Computed values

BiOF (space group P4_2/m) by HSE06 hybrid DFT → net magnetic moment μ 0.00 μ_B/atom
NaPd2O4 (space group Pm) by r2SCAN meta-GGA → net magnetic moment μ 0.00 μ_B/atom
CaGeB3 (space group P2/m) by DFT (PBE) → net magnetic moment μ 0.00 μ_B/atom
MgZr2N3 (space group Immm) by r2SCAN meta-GGA → net magnetic moment μ 0.00 μ_B/atom
BiCuTeBr2 (space group P-3m1) by HSEsol → net magnetic moment μ 0.00 μ_B/atom
KLiFeO(PO4) (space group P21) by r2SCAN meta-GGA → net magnetic moment μ 0.00 μ_B/atom
post-perovskite NaZnF3 (space group Cmcm) by HSE06 hybrid DFT → net magnetic moment μ 0.00 μ_B/atom
NaNiF3 (space group Cmcm) by r2SCAN+rVV10 → net magnetic moment μ 0.00 μ_B/atom [measured: NaNiF3 (phase not stated): saturation moment per atom 0.0118 μB (in a saturating field, 77 K, weak ferromagnetic moment of canted antiferromagnet)]
Mn2Ge3O8 (space group P6_3/mmc) by r2SCAN+U+rVV10 → net magnetic moment μ 0.00 μ_B/atom
Ba3Mo2O5I2 (space group I4/mmm) by r2SCAN meta-GGA → net magnetic moment μ 0.00 μ_B/atom
MgMnCu4 (space group F-43m) by r2SCAN meta-GGA → net magnetic moment μ 0.69 μ_B/atom
CdI2-type VI2 by r2SCAN+U (remark: the magnetic order is undecided) → net magnetic moment μ 1.00 μ_B/atom